Formula & Symmetry & Case & Method & Remark & Result \\
\hline
SrMgGaGe2 & I-4m2 & (100) surface, 4.3 Å film & r2SCAN meta-GGA & - & work function 3.50 eV \\
Sc2IrAl & Fm-3m & neutral Al vacancy, 32-atom cell, from the pure elements & HSE06 hybrid DFT & doubtful: it includes the strain energy of another functional's geometry & formation energy 0.75 eV \\
trigonal Ca2Ag6Zn & P-3m1, #164 & - & GGA-PBEsol & - & shear modulus (Hill average) 16.93 GPa; Young's modulus (Hill average) 47.20 GPa; elastic constant C11 104.5 GPa; elastic constant C12 54.03 GPa; elastic constant C13 64.01 GPa; elastic constant C33 94.57 GPa \\
TiNbO4 & Cm & neutral Nb vacancy (site 2 of 3), 36-atom cell & DFT-LDA & - & density of states within about 0.4 eV of the Fermi level 0.334 states/eV per atom \\
monoclinic IrSbP & P21/c, #14 & - & GGA-PBEsol & - & mean electron effective mass 0.48 m_e \\
tetragonal RuAl2 & I4/mmm, #139 & mercury at the aluminum position, 1 out of 18 & r2SCAN meta-GGA & doubtful & substitution energy 2.55 eV \\
Ca2MgRh3 & - & (10-10) film, ca. 10 Å thick, in the ordered crystal's own setting, outermost Ca sites occupied by La & r2SCAN meta-GGA & - & density of states within about 0.2 eV of the Fermi level 0.681 states/eV per atom \\
trigonal AgInSe2 & P3m1, #156 & - & DFT-LDA & doubtful & mean Fermi velocity 2.729 10⁵ m/s \\
orthorhombic Fe5PtPdNi3(010) slab & Amm2, #38 & 7.2 Å thin film & BLYP & - & net magnetic moment 1.70 μB/atom \\
orthorhombic Zr3SnN(100) slab & Cmcm, #63 & 5.1 Å thin film & r2SCAN+rVV10 & - & work function 3.54 eV \\
KSrRhH6 & F-43m & (110) surface, 8.1 Å film & HISS & - & calculated smallest direct gap 4.790 eV \\
orthorhombic SiS2 & Ibam, #72 & magnesium at the silicon position, 1 out of 12 & LMBJ & - & net spin moment of the cell 2 μB; largest spin moment on one atom 0.322 μB \\
rhombohedral In3Ga4P4As3 & R3m, #160 & neutral indium on the arsenic site (next to 1 Ga and 3 In), 42-atom supercell & DFT-LDA & doubtful & net spin moment of the cell 0.435 μB; largest spin moment on one atom 0.097 μB \\
tetragonal HfZrAuAg(110) slab & P4mm, #99 & 7.3 Å thin film & HSEsol & - & density of states within about 0.2 eV of the Fermi level 0.591 states/eV per atom \\
tetragonal YNiP2(100) slab & I-4m2, #119 & 7.5 Å thin film & DFT-LDA & - & density of states within about 0.2 eV of the Fermi level 0.562 states/eV per atom \\
hexagonal ZrPt3(0001) slab & - & 20.8 Å thin film & HSE06 hybrid DFT & - & density of states within about 0.2 eV of the Fermi level 0.150 states/eV per atom \\
tetragonal CaCd2SbBr3 & P4/mmm, #123 & - & GGA-PBEsol & - & density of states within about 0.4 eV of the Fermi level 0.249 states/eV per atom; shear modulus (Hill average) 17.19 GPa; Young's modulus (Hill average) 44.88 GPa; Poisson's ratio (Hill average) 0.305; longitudinal speed of sound in a polycrystal 3.482 km/s; transverse speed of sound in a polycrystal 1.843 km/s \\
rhombohedral AuAg3In(11-20) slab & R3m, #160 & 7.4 Å thin film & GGA-PBEsol & - & surface energy 0.86 J/m2 \\
orthorhombic Sc3Pt2Ga & Immm, #71 & - & MACE-MPA-0 (machine-learned potential) & - & volume 19.0 Å³/atom \\
Ti3PdAl2 & Cmmm & In substituting for Pd, 1 in 6 & r2SCAN+SOC & - & density of states within about 0.4 eV of the Fermi level 0.927 states/eV per atom \\
trigonal CaMg2AsSb(11-20) slab & P3m1, #156 & 13.5 Å thin film & HSE06 hybrid DFT & - & electron affinity 2.98 eV \\
Ta4CoSi & I422 & (100) surface, 6.1 Å film & PBEsol+DMFT & - & largest lasting moment of a d shell in the paramagnet 0.149 μB; largest instantaneous moment of a d shell 1.442 μB; mass enhancement of the quasiparticles 1.057 \\
orthorhombic CsRb3Tl2Cl10 & Pmm2, #25 & - & optB88-vdW & doubtful & hole mass (harmonic mean over directions) 1.995 m_e \\
monoclinic Sr4GeTeI2 & P2/m, #10 & neutral tellurium on the strontium site (next to 2 Ge, 3 I and 1 Te), supercell size: 32 atoms, reference: pure elements & PET-OMat-S (machine-learned potential) & - & formation energy 0.50 eV \\